We ran rev-vdW-DF2 with HSE06 band edges on an In_Sb center in antimonselite (Sb₂Se₃) (on the 4c site with 5 Se neighbours at a mean 2.84 Å, with the pure elements as reservoirs) (remark: not checked against measurements) and found that its formation energy with Fermi level in mid gap is -0.21 eV and its most stable charge with Fermi level in mid gap is 0.00 e.
We ran rev-vdW-DF2 with HSE06 band edges on a Ni_Si center in 3C-SiC (with the pure elements as reservoirs) (remark: not checked against measurements) and found that its formation energy with Fermi level in mid gap is 4.36 eV and its most stable charge with Fermi level in mid gap is 0.00 e.
We ran rev-vdW-DF2 with HSE06 band edges on a N_O center in tetragonal perovskite PbTiO₃ (on the 2c site with 2 Ti neighbours at a mean 1.97 Å, with the pure elements as reservoirs) (remark: not checked against measurements) and found that its formation energy with Fermi level in mid gap is 3.97 eV and its most stable charge with Fermi level in mid gap is -1 e.
We ran rev-vdW-DF2 with HSE06 band edges on a Mg_B center in c-BP (with the pure elements as reservoirs) (remark: not converged with the cell's size; not checked against measurements) and found that its formation energy with Fermi level in mid gap is 4.10 eV and its most stable charge with Fermi level in mid gap is -1 e.
We ran r2SCAN with HSE06 band edges on a Mg_Li center in ferroelectric LiTaO₃ (with the pure elements as reservoirs) (remark: not checked against measurements) and found that its formation energy with Fermi level in mid gap is -1.80 eV and its most stable charge with Fermi level in mid gap is 1 e.
When a S_P center in InP (with the pure elements as reservoirs) is calculated with r2SCAN+rVV10 with HSE06 band edges (remark: not checked against measurements), the formation energy with Fermi level in mid gap is -0.77 eV and the most stable charge with Fermi level in mid gap is 1 e.
We ran r2SCAN+rVV10 with HSE06 band edges on B on Zn's site in ZnTe (F-43m) (with the pure elements as reservoirs) (remark: not checked against measurements) and found that its formation energy with Fermi level in mid gap is 3.13 eV and its most stable charge with Fermi level in mid gap is 1 e.
We ran r2SCAN with HSE06 band edges on a Pb_Si center in α-quartz SiO₂ (with the pure elements as reservoirs) (remark: not converged with the cell's size; not checked against measurements) and found that its formation energy with Fermi level in mid gap is 7.96 eV and its most stable charge with Fermi level in mid gap is 0.00 e.
When a Hf_Cd center in wurtzite CdS (with the pure elements as reservoirs) is calculated with r2SCAN+rVV10 with HSE06 band edges (remark: not checked against measurements), the formation energy with Fermi level in mid gap is -2.02 eV and the most stable charge with Fermi level in mid gap is 2 e.
When a Ta_Y center in rhombohedral YOF (with the pure elements as reservoirs) is calculated with HSE (remark: a hybrid suits this metal reservoir poorly; not checked against measurements), the formation energy with Fermi level in mid gap is 2.90 eV, the most stable charge with Fermi level in mid gap is 2 e, the formation energy with Fermi level at valence band top (charge +2) is -3.73 eV, the formation energy with Fermi level at valence band top (charge +1) is 0.88 eV, the formation energy with Fermi level at valence band top (charge 0) is 5.98 eV and the formation energy with Fermi level at valence band top (charge -2) is 18.06 eV.
We ran HSE on vanadium on the Si site in alpha-Si₃N₄ (#159) (on the 6c site with 4 N neighbours at a mean 1.74 Å, with the pure elements as reservoirs) (remark: a hybrid suits this metal reservoir poorly; not checked against measurements) and found that its formation energy with Fermi level in mid gap is 0.83 eV, its most stable charge with Fermi level in mid gap is -1 e, its formation energy with Fermi level at valence band top (charge +1) is -0.18 eV, its formation energy with Fermi level at valence band top (charge 0) is 1.16 eV, its formation energy with Fermi level at valence band top (charge -1) is 3.90 eV and its formation energy with Fermi level at valence band top (charge -2) is 9.49 eV.
We ran HSE on a W_Mo center in 2H-MoTe₂ (with the pure elements as reservoirs) (remark: a hybrid suits this metal reservoir poorly; not checked against measurements) and found that its formation energy with Fermi level in mid gap is 0.60 eV, its most stable charge with Fermi level in mid gap is 0.00 e and its formation energy with Fermi level at valence band top (charge 0) is 0.60 eV.
We ran r2SCAN with HSE06 band edges on a Cuᵢ center in tetragonal BaTiO₃ (with the pure elements as reservoirs) (remark: the perfect host is probably unstable at 0 K; a lower state may be missing; not checked against measurements) and found that its formation energy with Fermi level in mid gap is 1.95 eV and its most stable charge with Fermi level in mid gap is 2 e.
We ran rev-vdW-DF2 with HSE06 band edges on an Ag_Pb center in PbZrO₃ (#55) (on the 4h site with 8 O neighbours at a mean 2.73 Å, with the pure elements as reservoirs) (remark: not checked against measurements) and found that its formation energy with Fermi level in mid gap is 1.84 eV and its most stable charge with Fermi level in mid gap is -1 e.
When interstitial Si in diamond-cubic Ge (Fd-3m) (with the pure elements as reservoirs) is calculated with rev-vdW-DF2 with HSE06 band edges (remark: an unsure finite-size correction; a lower state may be missing; not checked against measurements), the formation energy with Fermi level in mid gap is 3.46 eV and the most stable charge with Fermi level in mid gap is 0.00 e.
When a Hf_Ga center in CuAu-ordered GaAlAs₂ (an ordered alloy, with the pure elements as reservoirs) is calculated with r2SCAN with HSE06 band edges (remark: not checked against measurements), the formation energy with Fermi level in mid gap is 0.54 eV and the most stable charge with Fermi level in mid gap is 1 e.
We ran r2SCAN+rVV10 with HSE06 band edges on a S_O center in α-SnO (#129) (with the pure elements as reservoirs) (remark: an unsure finite-size correction; not checked against measurements) and found that its formation energy with Fermi level in mid gap is 3.42 eV and its most stable charge with Fermi level in mid gap is 0.00 e.
When a H_O center in MgO (with the pure elements as reservoirs) is calculated with rev-vdW-DF2 with HSE06 band edges (remark: not checked against measurements), the formation energy with Fermi level in mid gap is 4.96 eV and the most stable charge with Fermi level in mid gap is 1 e.
When a Pt_Ga center in GaN (with the pure elements as reservoirs) is calculated with r2SCAN with HSE06 band edges (remark: not checked against measurements), the formation energy with Fermi level in mid gap is 5.67 eV and the most stable charge with Fermi level in mid gap is 0.00 e.
We ran HSE on an Oᵢ center in AlN (with the pure elements as reservoirs) (remark: a lower state may be missing; not checked against measurements) and found that its formation energy with Fermi level in mid gap is 1.47 eV, its most stable charge with Fermi level in mid gap is 0.00 e, its formation energy with Fermi level at valence band top (charge +1) is 0.37 eV, its formation energy with Fermi level at valence band top (charge 0) is 1.47 eV and its formation energy with Fermi level at valence band top (charge -2) is 8.08 eV.
We ran rev-vdW-DF2 with HSE06 band edges on P on N's site in Si2CN4 (Aea2) (on the 8b site with 1 C neighbours at a mean 1.21 Å, with the pure elements as reservoirs) (remark: not converged with the cell's size; not checked against measurements) and found that its formation energy with Fermi level in mid gap is 2.51 eV and its most stable charge with Fermi level in mid gap is 0.00 e.
When a Feᵢ center in GaP (with the pure elements as reservoirs) is calculated with HSE (remark: a lower state may be missing; a hybrid suits this metal reservoir poorly; not checked against measurements), the formation energy with Fermi level in mid gap is 2.06 eV, the most stable charge with Fermi level in mid gap is 1 e, the formation energy with Fermi level at valence band top (charge +2) is 0.51 eV, the formation energy with Fermi level at valence band top (charge +1) is 0.93 eV and the formation energy with Fermi level at valence band top (charge 0) is 2.69 eV.
We ran rev-vdW-DF2 with HSE06 band edges on a Naᵢ center in GeAsSe (#52) (with the pure elements as reservoirs) (remark: a lower state may be missing; not checked against measurements) and found that its formation energy with Fermi level in mid gap is -1.14 eV and its most stable charge with Fermi level in mid gap is 1 e.
When a Siᵢ center in HfO₂ (#29) (with the pure elements as reservoirs) is calculated with r2SCAN with HSE06 band edges (remark: a lower state may be missing; an unsure finite-size correction; not checked against measurements), the formation energy with Fermi level in mid gap is 2.57 eV and the most stable charge with Fermi level in mid gap is 4 e.
We ran rev-vdW-DF2 with HSE06 band edges on a Br_N center in hexagonal BN (with the pure elements as reservoirs) (remark: not converged with the cell's size; not checked against measurements) and found that its formation energy with Fermi level in mid gap is 8.10 eV and its most stable charge with Fermi level in mid gap is 0.00 e.
When Ba on Zr's site in ZrO2 (Pca21) (with the pure elements as reservoirs) is calculated with r2SCAN with HSE06 band edges (remark: not converged with the cell's size; not checked against measurements), the formation energy with Fermi level in mid gap is 5.83 eV and the most stable charge with Fermi level in mid gap is -2 e.
We ran rev-vdW-DF2 with HSE06 band edges on interstitial Mn in alpha-Al2O3 (R-3c) (with the pure elements as reservoirs) (remark: a lower state may be missing; not checked against measurements) and found that its formation energy with Fermi level in mid gap is 5.61 eV and its most stable charge with Fermi level in mid gap is 2 e.
We ran HSE on a Bi_P center in GaAl₃P₄ (#215) (an ordered alloy, with the pure elements as reservoirs) (remark: not checked against measurements) and found that its formation energy with Fermi level in mid gap is 2.10 eV, its most stable charge with Fermi level in mid gap is 0.00 e, its formation energy with Fermi level at valence band top (charge +1) is 1.92 eV and its formation energy with Fermi level at valence band top (charge 0) is 2.10 eV.
We ran HSE on a Mgᵢ center in GaAl₇N₈ (#8) (an ordered alloy, with the pure elements as reservoirs) (remark: a lower state may be missing; not checked against measurements) and found that its formation energy with Fermi level in mid gap is 4.27 eV, its most stable charge with Fermi level in mid gap is 2 e, its formation energy with Fermi level at valence band top (charge +2) is -0.96 eV and its formation energy with Fermi level at valence band top (charge 0) is 7.69 eV.
We ran rev-vdW-DF2 with HSE06 band edges on a Si_Al center in YAl₃N₄ (#8) (an ordered alloy, on the 2a site with 4 N neighbours at a mean 1.96 Å, with the pure elements as reservoirs) (remark: not checked against measurements) and found that its formation energy with Fermi level in mid gap is 0.53 eV and its most stable charge with Fermi level in mid gap is 1 e.
When a S_O center in HfZrO₄ (#65) (on the 4j site with 2 Hf + 1 Zr neighbours at a mean 2.10 Å, with the pure elements as reservoirs) is calculated with r2SCAN with HSE06 band edges (remark: not checked against measurements), the formation energy with Fermi level in mid gap is 4.71 eV and the most stable charge with Fermi level in mid gap is 0.00 e.
We ran r2SCAN+rVV10 with HSE06 band edges on Gd on In's site in zinc-blende InAs (F-43m) (with the pure elements as reservoirs) (remark: the guest's 4f shell is frozen; not checked against measurements) and found that its formation energy with Fermi level in mid gap is -1.16 eV and its most stable charge with Fermi level in mid gap is 0.00 e.